Q: What does r²SCAN give for MnPd4Au3 (I4/mmm, no. 139)?
A: The formation energy is -0.2 eV/atom.